Computed values

crystal, space group, method, result, measured
potassium radium bismuth oxide KRa₂BiO₅, "Immm, no. 71", DFT (r2SCAN), shortest Bi–O bond length 2.12 Å; shortest Ra–O bond length 2.67 Å; shortest K–O bond length 3.25 Å, -
Nb6PdAu, Cmmm, DFT (r2SCAN), CIELAB lightness 86; color coordinate a* -1; CIELAB yellow-blue coordinate b* 9; chroma in the CIE L*a*b* colour space 9, -
strontium titanium fluoride SrTi₂F₁₀, "C2/c, no. 15", hybrid DFT (HSE06), computed band gap Eg 6.10 eV, -
MgSe2, R-3m, DFT (r2SCAN), Se 4p electron count per atom (filled states) 4.7; centroid of the occupied Se 4p PDOS (E_VBM = 0) -2.90 eV, -
strontium platinum nitride Sr₄PtN, "C2/c, no. 15", DFT (r2SCAN), electric field gradient Vzz at N -0.65 ×10²¹ V/m²; ηQ(N) 0.51; N quadrupolar coupling magnitude 0.320 MHz; maximum nitrogen nuclear quadrupole resonance (NQR) frequency 0.280 MHz, -
ordered Sr₀.₂₅Ca₀.₇₅S, "P4/mmm, no. 123", DFT (r2SCAN), electric field gradient Vzz at Sr 2.31 ×10²¹ V/m²; ηQ(Sr) 0.00; Sr quadrupolar coupling magnitude 17.0 MHz; maximum strontium nuclear quadrupole resonance (NQR) frequency 2.84 MHz, -
intermetallic Ba₃Cu₂Ga₄, "P6̄m2, no. 187", DFT (r2SCAN), Fermi-level density of states 0.58 per eV per atom, -
intermetallic Y₅Mg₂Fe₂, "Cmce, no. 64", DFT (r2SCAN), Fermi-level density of states 0.75 per eV per atom, -
PrNdCu2O2S2, P4mm, DFT (r2SCAN), formation enthalpy -2.17 eV atom⁻¹, -
scandium copper phosphide ScCu₄P₂, "P4₂/mnm, no. 136", DFT (r2SCAN), elastic stiffness constant C11 210 GPa; elastic stiffness constant C12 106 GPa; elastic stiffness constant C13 98.5 GPa; elastic stiffness constant C33 240 GPa; elastic stiffness constant C44 63.1 GPa; elastic stiffness constant C66 66.4 GPa, -
nickel gallium arsenide Ni₁₂Ga₃As, "P4/mmm, no. 123", DFT (r2SCAN), Fermi-level density of states 0.48 per eV per atom, -
Y5Sc3S8, R-3m, DFT (r2SCAN), energy width ΔE of the hyperbolic window 0.00 eV; mean imaginary part of the interband dielectric function from 800 to 2500 nm 3.5, -
sodium niobium oxide Na₃NbO₄, "C2/m, no. 12", DFT (r2SCAN), conduction-band effective mass 3.40 mₑ, -
H₂KNO₃Se, "P2₁/c, no. 14", r2SCAN+rVV10, density-of-states mass md* for holes 17 mₑ; effective density of states in the valence band at room temperature 1.8e+21 cm^-3; valence-band separation Ev1 − Ev2 0.00 eV, -
BrH₃Li₄O₃, "P2₁/m, no. 11", DFT (r2SCAN), elastic stiffness constant C46 1.1 GPa, -
SrPd3O6, Cmmm, DFT (r2SCAN), elastic stiffness constant C44 38.4 GPa; elastic stiffness constant C55 43.7 GPa; elastic stiffness constant C66 88.1 GPa, -
intermetallic Ti₂Ni₄Cu₃, "P3̄m1, no. 164", DFT (r2SCAN), Ti 3d electron count per atom (filled states) 3.0; centroid of the occupied Ti 3d PDOS (EF = 0) -2.57 eV; Ni 3d electron count per atom (filled states) 8.9; centroid of the occupied Ni 3d PDOS (EF = 0) -2.17 eV; Cu 3d electron count per atom (filled states) 9.7; centroid of the occupied Cu 3d PDOS (EF = 0) -3.19 eV, -
Ti6MnAs2, P-62m, DFT (r2SCAN), imaginary part of the interband dielectric function at 3 eV 17; imaginary part of the interband dielectric function at 5 eV 9.7, -
uranium tantalum nitride UTaN₂, "Pnma, no. 62", DFT (r2SCAN), shortest Ta–N bond length 2.15 Å; shortest U–N bond length 2.36 Å, -
barium chromium plutonium oxide Ba₃CrPu₂O₉, "P3̄m1, no. 164", DFT (r2SCAN), total magnetic moment per atom 0.27 μB per atom, -
LaMg4Ru, Pmma, DFT (r2SCAN), R(450 nm) 56 %; R(550 nm) 57 %; R(633 nm) 57 %; R(650 nm) 57 %, -
intermetallic Sr₄CuIn₃, "Pmm2, no. 25", DFT (r2SCAN), imaginary part of the interband dielectric function at 0.5 eV 41; imaginary part of the interband dielectric function at 0.75 eV 32; imaginary part of the interband dielectric function at 1 eV 21; imaginary part of the interband dielectric function at 1.25 eV 18; imaginary part of the interband dielectric function at 1.5 eV 17; imaginary part of the interband dielectric function at 2 eV 9.5, -
CeRhSb, Pnma, DFT (r2SCAN), G 38.4 GPa; Young's modulus 102 GPa; Poisson's ratio 0.33; ρ 8.95 g/cc; K 97.0 GPa; universal anisotropic index 0.35, -
La3MgO, Cmmm, r2SCAN+rVV10, elastic stiffness constant C44 35.0 GPa; elastic stiffness constant C55 32.1 GPa; elastic stiffness constant C66 22.4 GPa, -
Sc4MgRu2Ga, R-3m, DFT (r2SCAN), average Bader volume of Sc 11.5 Å³; average Bader volume of Mg 6.9 Å³; average Bader volume of Ru 34.0 Å³; average Bader volume of Ga 22.9 Å³, -
vanadium tungsten boride V₂WB₆, "P6/mmm, no. 191", DFT (r2SCAN), σ_abs/V for a small spherical nanoparticle in water at λ = 400–700 nm 17 μm²/μm³; σ_abs/V for a small spherical nanoparticle in water at λ = 700–1350 nm 2.9 μm²/μm³, -
La4SeBr5, C2/m, r2SCAN+rVV10, ρλ product along the least favorable axis 510 ×10⁻¹⁶ Ω m², -
cesium sodium plutonium bromide Cs₂NaPuBr₅, "Cmc2₁, no. 36", r2SCAN+U, electric field gradient Vzz at Na 0.82 ×10²¹ V/m²; ηQ(Na) 0.61; Na quadrupolar coupling magnitude 2.06 MHz; maximum sodium nuclear quadrupole resonance (NQR) frequency 1.09 MHz, -
Y5NbN6, C2/m, DFT (r2SCAN), average Y Bader charge 1.88 e; average Nb Bader charge 2.11 e; average N Bader charge -1.92 e, -
indium telluride In₂Te₃, "Imm2, no. 44", r2SCAN+rVV10, conduction-band effective mass 0.13 mₑ, In2Te3 (F-43m): electron mass = 0.7 m_e (300 K)
intermetallic ZrNbAu, "P4/nmm, no. 129", DFT (r2SCAN), G 48.3 GPa; Young's modulus 131 GPa; Poisson's ratio 0.35; ρ 11 g/cc; K 149 GPa; universal anisotropic index 0.18, -
C₁₄H₃₀N₂O₁₄, "P1̄, no. 2", r2SCAN+rVV10, valence-band separation Ev1 − Ev2 0.04 eV, -